Simulation summary

## hexagonal ordered Hf0.5Zr0.5B2 in #191
TPSS results
density of states within about 0.2 eV of the Fermi level: 0.096 states/eV per atom

## tetragonal CoZr2 in #139
r2SCAN+SOC results
density of states within about 0.2 eV of the Fermi level: 0.739 states/eV per atom
largest spin moment on one atom: 1.578 μB
largest orbital moment on one atom, in size: 0.050 μB

## cubic GaMnRu2 in #225, on the lattice of Co2MnGa
DFT (LDA) results
density of states within about 0.2 eV of the Fermi level: 0.259 states/eV per atom
mean Fermi velocity: 3.921 10⁵ m/s
spin polarisation near the Fermi level: 43.20 %
largest spin moment on one atom: 2.130 μB

## ScV5 in Cmmm
vdW-DF results
density of states within about 0.2 eV of the Fermi level: 1.682 states/eV per atom